DFT results

Cu$_{2}$CdTiTe$_{4}$ (space group P$\bar{4}$2m, No. 111) by HSE06 hybrid DFT → calculated minimum vertical gap between the valence and conduction bands 2.07 eV
NaZnF3 (space group Pnma) by HSE06+D3 → calculated minimum vertical gap between the valence and conduction bands 6.41 eV, ρ 4.20 g/cc, decomposition energy ΔE$_{d}$ (compound minus competing phases) -12 meV atom⁻¹